Compound  Symmetry  Case  Method  Remark  Result
ordered Sr₀.₅Ca₀.₅WO₄  I4̄  -  TPSS  doubtful  electron band mass 3.40 m0
MgCoO₂  P4/mmm  -  DFT-HSE06  not the ground state  largest atomic spin magnetic moment 2.722 Bohr magnetons
Sn₄C₂AsSe  P6̄m2  -  MACE-MPA-0 (machine-learned potential)  -  minimum optical phonon frequency ω_min at the Γ point (imaginary modes negative) 42.71 cm-1
MgCd₂SnO₄  Imm2  pressure: 5 GPa  DFT-HSE06  -  calculated VBM–CBM gap 0.00 eV
MnZn  P4/mmm  -  TPSS  -  magnetic moment per atom 1.44 μB/atom
Mo3VS8  P-6m2  -  vdW-DF2  -  magnetic moment per atom 0.08 μB/atom
FeNi₅  P6̄2m  -  DFT-r2SCAN  -  enthalpy of formation -0.05 eV atom⁻¹
CoCu3  Cmmm  -  DFT-PBEsol  -  orbital moment of the most magnetic element 0.088 Bohr magnetons; Poisson's ratio from the Hill-averaged bulk and shear moduli 0.325; longitudinal sound speed in the polycrystalline material 5.429 km/s; transverse elastic wave velocity in the polycrystal 2.766 km/s; Debye temperature ΘD from the average sound velocity 414.0 K
Pt₃CoCu₆Al₂  Cm  -  DFT-HSE06  -  enthalpy of formation -0.44 eV atom⁻¹
Ag₃O₂  R3̄m  -  DFT-r2SCAN  -  volume per atom 16.5 Å3/atom
BaMnOsO₆  P312  parallel spin alignment  DFT-r2SCAN  -  calculated VBM–CBM gap 0.00 eV
CaNi₄O₈  R3̄m  -  DFT-r2SCAN  -  magnetic moment per atom 0.15 μB/atom